Computed values

| Formula | Symmetry | System | Functional | Remark | Surface energy per unit area [J/m2] | expt. |
|---|---|---|---|---|---|---|
| (11-20) Pt2AuCu surface | P63/mmc, No. 194 | 6.9 Å film | vdW-DF-cx | doubtful: it includes the strain energy of another functional's geometry | 2.32 | - |
| Y2ScAu | Imm2 | (010) surface, 12.7 Å film | MS-B86bl | doubtful: it includes the strain energy of another functional's geometry | 0.97 | - |
| Tl5Br4I | C2/m | (100) surface, 20.3 Å film | r2SCAN-L | doubtful: it includes the strain energy of another functional's geometry | 0.19 | - |
| Y3Au2Zn | P4/mmm | (110) surface, 7.5 Å film | HSEsol | doubtful: it includes the strain energy of another functional's geometry | 1.21 | - |
| (010) In3Ga2P2As3 surface | Cm, No. 8 | 6.2 Å film | r2SCAN+D3(BJ)-ATM | - | 0.80 | - |
| (101) W3RuIr2 surface | P4/mmm, No. 123 | 10.7 Å film | optB86b-vdW | doubtful: it includes the strain energy of another functional's geometry | 3.59 | - |
| (10-10) Ca2Ag6Zn surface | P-3m1, No. 164 | 10.1 Å film | r2SCAN | - | 0.83 | - |
| (311) bcc chromium surface | - | 11.5 Å film | r2SCAN+rVV10 | - | 4.25 | Cr (bcc, Im-3m): mean surface energy 2.2 J/m² |
| (110) Mg2RhAu surface | P4/mmm, No. 123 | 6.9 Å film | PBEsol | - | 1.35 | - |
| ScNiP | Pnma | (010) surface, 5.6 Å film | vdW-DF3-opt2 | doubtful: it includes the strain energy of another functional's geometry | 2.20 | - |
| NiAg2Al5 | R3m | (11-20) surface, 4.3 Å film | HSE12 | doubtful: it includes the strain energy of another functional's geometry | 0.91 | - |
| (100) Ti5Ge surface | Cmmm, No. 65 | 3.9 Å film | PBEsol | - | 1.81 | - |